Computed values

We ran r2SCAN+rVV10 on TiBr2Cl4 [P1] and found that its average volume per atom is 31.1 Å^3/atom.
We ran r2SCAN on K3NbO4 [P63mc] and found that its average volume per atom is 21.7 Å^3/atom.
We ran r2SCAN+rVV10 on NaPb6Sn [P4/mmm] and found that its total magnetic moment per atom is 0.00 μ_B/atom.
When LiAgSnS3 [Cc] is calculated with HSE06, the calculated minimum direct band gap is 1.93 eV and the calculated fundamental gap including spin–orbit effects is 1.92 eV.
We ran r2SCAN+rVV10 on Al2ZnTe4 [I-4] and found that its formation enthalpy is -0.55 eV per atom.
When cation-ordered rocksalt NbLi3O4 is calculated with r2SCAN, the calculated minimum direct band gap is 4.48 eV.
When Ga6S7 [P3m1] is calculated with HSE06, the formation enthalpy is -0.74 eV per atom.
When CsNb9Se18 [C2/m] is calculated with r2SCAN, the total magnetic moment per atom is 0.00 μ_B/atom.